optPBE-vdW predicts that rhombohedral graphite (carbon) [R-3m] (pressurized to 4.5 GPa) (remark: doubtful: the k-mesh, or the interpolation on it, may be too coarse; without LO-TO splitting) has a highest zone-center phonon frequency of 1554 cm-1. In the lab, C (diamond, Fd-3m) at ambient pressure shows a highest zone-centre phonon of 1332 cm⁻¹ (single crystal, Raman).